According to r²SCAN, calcium scandium oxide (Ca2ScO3) (Immm) has a modulus of elasticity in shear of 96 GPa and a Young's modulus E of 234 GPa.
According to r²SCAN, yttrium zirconium oxide (Y2ZrO5) (Pnma) has a mass density of 5.31 g/cm³, a decomposition energy ΔEd (compound minus competing phases) of 85 meV/atom and an E_coh per atom of 7.28 eV/atom.
At the r2SCAN+U level, the (110) surface of gallium niobium iodide (GaNbI8) (Cmcm) shows a surface energy per unit area of 0.0 J m⁻².
At the r²SCAN level, the (20-1) surface of ScInTe3 (C2/m) shows a surface energy per unit area of 0.1 J m⁻².
According to Boltzmann equation in r2SCAN+rVV10, with Hg's mass set to 89, Hg2SnSe4 (I-4) (temperature: 300, grain: 20, mass of: Hg, mass: 89.0) has a relative coherence contribution to the lattice thermal conductivity at room temperature (BTE, r2SCAN, one element's mass changed) of 6.70 %, a four-phonon scattering fraction for heat-carrying modes at room temperature from the Boltzmann transport equation with r2SCAN and an altered atomic mass for one element of 22.1 %, a mean free path Λ50 at which the normalized cumulative κ_lat reaches 0.5 (r²SCAN BTE, one element's mass modified, T = 300 K) of 31.7 nm, a BTE-calculated LTC along the a axis at room temperature using r2SCAN with one element assigned a different mass of 1.63 W m⁻¹ K⁻¹, a r2SCAN lattice thermal conductivity κ_lat in the b direction at room temperature from the Boltzmann transport equation with one element's mass altered of 1.63 W m⁻¹ K⁻¹ and a r²SCAN Boltzmann transport lattice thermal conductivity κ_lat along c at room temperature with an artificial mass for one element of 1.10 W m⁻¹ K⁻¹.
According to r²SCAN, InGa7As8 (F-43m) has a position of the strongest infrared absorption line of 259 cm-1, an IR intensity of the strongest mode of 2924 km/mol per formula unit, a volume-normalized sum of all IR mode intensities of 8.29 km/mol per Å³, a strongest IR peak intensity normalized to the sum of all IR intensities of 94 % and a highest Γ-point phonon frequency without LO–TO splitting of 259 cm-1.
At the r²SCAN level, Lu3HfAs4 (Cmmm) shows a mass density of 9.54 g/cm³, a decomposition energy ΔEd (compound minus competing phases) of 5 meV/atom, an E_coh per atom of 5.41 eV/atom and a DOS at EF of 0.20 per eV per atom.
At the r²SCAN level, BaAl2Si2O8 (P-3) shows a mass density of 3.28 g/cm³, a decomposition energy ΔEd (compound minus competing phases) of -46 meV/atom and an E_coh per atom of 6.45 eV/atom. In experiments on BaAl2Si2O8 (monoclinic celsian, C2/c), the density is 3.39 g/cm³ (298 K).
At the a model fitted to full electron-phonon transport (PBEsol, on bands fitted to HSE06's, with spin-orbit coupling) level, indium aluminum phosphide (In3AlP4) (I-42m) (carriers: holes) shows a maximum p-type power factor (direction-averaged, from a model fitted to full matrix elements) of 20 μW/(cm K²).
According to optB86b-vdW, lithium calcium arsenide (LiCaAs) (Pnma) has a cell volume per atom of 20 Å^3/atom.
According to MPB, on r2SCAN with the gap of HSE06, RbBa2Ta3O10 (P4/mmm) has a shortest anomalous-dispersion wavelength λ_min of a waveguide of 598 nm.
According to r²SCAN, Sc4AsTe3 (Cmmm) has a cell volume per atom of 24 Å^3/atom.
At the Meep, on r2SCAN level, RbAu4Bi4 intermetallic (P4_2/nmc) shows a wire-grid PER at 248 nm of 18.0 dB and a 248 nm transmittance as a wire-grid polarizer of 44 %.
At the HSE06 level, zirconium tin oxide (ZrSnO4) (P2/c) shows a cell volume per atom of 12 Å^3/atom.
At the r2SCAN+rVV10 level, LaLuAl4 intermetallic (R-3m) shows a K0 of 80 GPa.
At the r²SCAN level, Cu2HgSiSe3S (010) (Cm) shows a surface energy per unit area of 0.5 J m⁻².
At the r²SCAN level, titanium hydride (Ti3H4) (Fd-3m) shows a cell volume per atom of 9 Å^3/atom.
According to HSE06, of the electrons alone, at long wavelengths, Ca3W2O9 (R-3c) has a birefringence magnitude of 0.112 and a n of 2.058.
According to Boltzmann equation in r2SCAN, with Cu's mass set to 27, chalcopyrite CuAlS2 (I-42d) (temperature: 300, mass of: Cu, mass: 27.0) has a relative coherence contribution to the lattice thermal conductivity at room temperature (BTE, r2SCAN, one element's mass changed) of 1.49 %, a four-phonon scattering fraction for heat-carrying modes at room temperature from the Boltzmann transport equation with r2SCAN and an altered atomic mass for one element of 13.1 %, a mean free path Λ50 at which the normalized cumulative κ_lat reaches 0.5 (r²SCAN BTE, one element's mass modified, T = 300 K) of 202.0 nm, a BTE-calculated LTC along the a axis at room temperature using r2SCAN with one element assigned a different mass of 12.64 W m⁻¹ K⁻¹, a r2SCAN lattice thermal conductivity κ_lat in the b direction at room temperature from the Boltzmann transport equation with one element's mass altered of 12.64 W m⁻¹ K⁻¹ and a r²SCAN Boltzmann transport lattice thermal conductivity κ_lat along c at room temperature with an artificial mass for one element of 13.44 W m⁻¹ K⁻¹.
At the derived from displacements and Berry phases for the dielectric response (r2SCAN+U) level, rock-salt nickel monoxide shows an average polar-mode frequency ⟨ω⟩ of 390 cm-1.
At the r2SCAN+rVV10 level, the (0001) surface of potassium lanthanum telluride (KLaTe2) (R-3m) shows a surface energy per unit area of 0.5 J m⁻².
At the r2SCAN+rVV10 level, Ba4P2O (100) (Pbca) shows a surface energy per unit area of 0.5 J m⁻².
According to r2SCAN+rVV10, rock-salt praseodymium mononitride has a K0 of 146 GPa.
According to r²SCAN, TaNiOs intermetallic (P2_1/m) has a mass density of 16.61 g/cm³, a decomposition energy ΔEd (compound minus competing phases) of 190 meV/atom, an E_coh per atom of 7.10 eV/atom and a DOS at EF of 0.85 per eV per atom.